First-principles data

We ran r2SCAN+rVV10 on Si3As4Te12 [I-43d] and found that its calculated band gap E_g is 1.75 eV.